Calculated properties

When interfacial diffusion of F along the N-terminated Rh(111)–TiN(111) coincidence boundary (surface cell ratio 16:13, misorientation 13.9°, ε1 = -0.4% and ε2 = -0.4% in TiN) is calculated with RPBE (remark: the same calculation in r2SCAN missed its lab check; an idealized interface; metastable, as the host can rebuild around the defect; some host atoms leave their sites in the lowest form), the energy of the interstitial F above the most stable state of F there is 1.88 eV.